Computed values

Within GGA-PBEsol, ScZrFeGe$_2$ (space group C2/m, monoclinic) is found to have a lowest zone-centre optic mode frequency (negative when imaginary) of 96.79 1/cm.

Ba$_2$FeNi$_3$P$_8$ (space group P-4m2, tetragonal) was studied in SevenNet-l3i5 (machine-learned potential), where its lowest zone-centre optic mode frequency (negative when imaginary) equals 60.12 1/cm.